First-principles data

| compound | symmetry | case | expt. | theory | result |
|---|---|---|---|---|---|
| rock-salt lanthanum arsenide | - | uniaxially strained by +1% along [111] | - | revPBE+D3(BJ) | energy relative to the unstrained cell 0.710 meV/atom; uniaxial stress, positive in tension 0.801 GPa |
| Tc₂ThSi₂ | I4/mmm | ε_biax = +1.6% in the (001) plane, all other strains zero | - | DFT (PBEsol) | density of states within about 0.2 eV of the Fermi level 0.972 states/eV per atom; mean in-plane stress, positive in tension 5.084 GPa |
| 6H-silicon carbide | P6₃mc | initial space group P63mc, form 2 | SiC (3C, F-43m): smallest direct gap = 6.0 eV (298 K) | PBE+D3(BJ) | computed smallest direct gap 3.120 eV |
| ScGaO₃ | R3m | - | - | SevenNet-0 (machine-learned potential) | lowest optical phonon at the zone centre (negative if imaginary) 83.66 cm⁻¹ |